First-principles data

cubic intermetallic Zr6RhNi [Pm-3, #200] / r²SCAN+rVV10 / near-Fermi-level density of states (DOS, window half-width ≈ 0.2 eV) 1.125 states/eV per atom
rhombohedral In4Al3Sb4As3 [R3m, #160] / MACE-MPA-0 (machine-learned potential) / heat of formation -0.18 eV atom⁻¹